First-principles data

amorphous InGaZnO4 with 6.9 OH per nm², surface Ga atom (bonded to 3 O, and to F of the adsorbate; 1.4 Å below the adsorbate-free surface's top heavy atom) beside intact adsorbed BF3, coverage 0.86 per nm² | HSE06 ΔSCF on r²SCAN+rVV10 geometries (remark: its lab check passed, but had no case like this; one small patch, and a learned potential made the glass; the surface is metastable, as it has a lower form; partly dissociated, with a bond stretched by over 18%; its calibration, in a metal, may not carry over; a bond of the surface opens) | Ga 2p3/2 core ionization energy (relative to the vacuum level of the surface with no adsorbate, calibrated using one experimental peak): 1122.93 eV